DFT results

[PET-OMat-S (machine-learned potential)] BaCuTiH6 (F-43m), +1% uniaxial strain along [111]: energy relative to the unstrained cell = 0.334 meV/atom, uniaxial stress, positive in tension = 0.818 GPa
[EAM (force field)] CuNi2 (P-3m1, no. 164), +0.75% isotropic strain within the (0001) plane: energy relative to the unstrained cell = 1.329 meV/atom, mean in-plane stress, positive in tension = 2.455 GPa